Simulation summary

crystal & case & functional & remark & result \\
\hline
α-cristobalite SiO2(101) with 4.9 single silanols per nm² & O atom (in Cl3H3HfO4Ta; bonded to H and Ta) of the adsorbed product of the step Ta-O-H* + HfCl4 → Ta-O-HfCl3* + HCl (earlier: TaCl5 binds at O-H and loses Cl as HCl, then H2O replaces the grafted group's Cl with OH, releasing HCl (four times)), coverage 0.61 per nm² & HSE06 ΔSCF on r²SCAN+rVV10 geometries & its lab check passed, but had no case like this; the product may have lower forms & O 1s core-electron binding energy (CEBE) from the adsorbate-free substrate's vacuum level on a scale anchored to one measured line 538.55 eV; O 1s binding energy shift relative to the substrate peak 0.60 eV \\
fluorinated (-111) facet of m-HfO2 (θ_F = 18.3 nm⁻²) & - & PBEsol ΔSCF on r²SCAN+rVV10 geometries & its lab check passed, but had no case like this; the surface is metastable, as it has a lower form & E_B(O 1s) (interior site ~5 Å deep, E_vac = 0, calibrated to one experimental line) 537.83 eV \\
bare, unpassivated (0001) surface of the α polymorph of Al2O3 & surface O atom (bonded to 5 Al; 2.2 Å below the adsorbate-free surface's top heavy atom; one of 2 alike) beside reacted CF3COOH (split into C2F3O2 (on Al) and H (on O)), coverage 0.73 per nm² & HSE06 ΔSCF on r²SCAN+rVV10 geometries & its lab check passed, but had no case like this; other products may be lower & O 1s core-electron binding energy (CEBE) from the adsorbate-free substrate's vacuum level on a scale anchored to one measured line 535.65 eV; O 1s binding energy shift relative to the substrate peak 0.42 eV \\